DFT results

## h-BN (space group P6₃/mmc), pair made of carbon incorporated on the boron sublattice and carbon incorporated on the nitrogen sublattice (C_B–C_N), at the measured lattice, charge -1, spin 1/2, about C2v symmetry, nucleus: B with 2 N at 1.46 to 1.47 Å and 1 C at 1.48 Å, 2.51 Å from the atom with the most spin, mean of 2 alike
HSE06 hybrid DFT results
remark: in a test radical the isotropic part was over 25% off the all-electron value
smallest-magnitude ¹¹B A-tensor principal component: 0.72 MHz
intermediate-magnitude principal value of the ¹¹B hyperfine tensor: 1.84 MHz
¹¹B hyperfine tensor eigenvalue of largest magnitude: 14.6 MHz
core contribution to A_iso(¹¹B): -6.86 MHz